DFT results

According to DFT (r2SCAN), ThBe2B2O7 (Pmn21) has a crystal density of 6.32 g/cm^3, an energy above the convex hull of competing phases of 25 meV per atom and a cohesive energy per atom of 6.91 eV atom⁻¹. According to DFT-PBEsol, Ir2Mg3H7 (C2/m) has a crystal density of 7.28 g/cm^3 and a total DOS at the Fermi energy of 0.22 per eV per atom. According to r2SCAN+rVV10, Tl2BrCl (R-3m) has a formation energy of -1.0 eV atom⁻¹. At the hybrid DFT (HSE06) level, NbCu3Se2S2 (P-42m) shows a calculated E_g (direct) of 2.57 eV. At the hybrid DFT (HSE06) level, Li3CrO4 (Pmn21) shows a largest atomic magnetic moment of 0.77 μ_B, a magnetization of 0.14 T and a min(E_non-FM) − E_FM of 3 meV per magnetic atom. According to DFT (r2SCAN), Ga5Sm3SiO14 (P3) has a modulus of rigidity (G) of 53 GPa and a Young modulus of 138 GPa. At the DFT-PBEsol level, Na3H(OH)2 (Imm2) shows a maximum longitudinal piezoelectric constant e_33 of 1.01 C/m², a hydrostatic piezoelectric coefficient d_h of 16.2 pC/N, a maximum electromechanical coupling coefficient k_t² of 19.4 %, an algebraically smallest principal piezoelectric strain constant under a polar-axis field of -6.4 pC/N and a highest piezoelectric coupling k² for thickness-shear vibration of 73.8 %. According to r2SCAN+rVV10, averaged at 300 K, Ca2AsI (R-3m) has an avg. m_h* of 1.664 m0. According to DFT-PBE, LaIrI (P-3m1) has a volume per atom of 35 Å^3/atom. At the hybrid DFT (HSE06) level, NaGeBr3 (R-3) shows a calculated E_g (direct) of 4.08 eV. According to DFT (r2SCAN), Ac4Ge3 (I-43d) has a bulk elastic modulus of 44 GPa. At the hybrid DFT (HSE06) level, Cs2Cr2O7 (C2/m) shows a calculated band gap of 3.9 eV. At the DFT (r2SCAN) level, In3Th (I4/mmm) shows a formation energy of -0.3 eV atom⁻¹. According to hybrid DFT (HSE06), SnLi2GeS4 (I-42m) has a calculated E_g (direct) of 2.47 eV. At the r2SCAN+D4 level, Sc2O2ICl (P4mm) shows a closest approach in energy of the top valence band to the next lower band around the VBM of 1.67 eV, a smallest principal effective mass of holes of 0.39 m0, an energy separation between the highest and second-highest valence bands at the VBM k-point of 1.81 eV and a mean valence-band hole mass parallel to the layers of 0.39 m0. At the DFT (r2SCAN) level, HfLaNS2 (Pnma) shows a crystal density of 6.68 g/cm^3, an energy above the convex hull of competing phases of 248 meV per atom and a cohesive energy per atom of 6.21 eV atom⁻¹. At the DFT (r2SCAN) level, BeRh2H2 (P4/mmm) shows a volume per atom of 8 Å^3/atom. According to r2SCAN+rVV10, Mg4Te3S (Pmm2) has a formation energy of -1.2 eV atom⁻¹. According to HSE06+D3, KPS2 (Pnma) has a volume per atom of 24 Å^3/atom. At the r2SCAN+rVV10 level, AsTe (Fm-3m) shows a formation energy of 0.1 eV atom⁻¹. According to scattering in proportion to the density of states in r2SCAN with spin-orbit coupling, GaGeTe (R-3m) (temperature: 600, doping: 20) has a Seebeck coefficient at 600 K and an electron concentration of 10²⁰ cm⁻³ with a scattering rate proportional to the density of states of -143 uV/K and a Seebeck coefficient at 600 K and a hole concentration of 10²⁰ cm⁻³ (scattering rate proportional to the DOS) of 44 uV/K. According to isotropic Eliashberg theory in r2SCAN, Pd2AgH2 (P3m1) has a superconducting critical temperature T_c from the isotropic Eliashberg equations of 0.5 K. At the DFT (r2SCAN) level, ThYS4Br (Pmm2) shows an average electron effective mass of 0.72 m0. At the HSE06+D3 level, LiInSe (Pnma) shows a formation energy of -0.8 eV atom⁻¹.